* a-Si3N4 with F and NH (rearranged structure), recoil ejection of H from the surface, kick along the outward normal to the H atom, which has 1 H-N bond to the surface and is outermost, 1.16 nm² cell at 0 K, one trajectory after a recoil of 5.804 eV: r2SCAN molecular dynamics (remark: a learned potential made the glass) kinetic energy of the hydrogen atom's motion normal to the surface at 1.71 fs into the trajectory 3.92 eV, kinetic energy of the hydrogen atom's motion normal to the surface at 4 fs into the trajectory 1.41 eV, kinetic energy of the hydrogen atom's motion normal to the surface at 9.06 fs into the trajectory 0.27 eV, kinetic energy of the hydrogen atom's motion normal to the surface at 15.49 fs into the trajectory 0.29 eV, kinetic energy of the hydrogen atom's motion normal to the surface at 22.61 fs into the trajectory 0.28 eV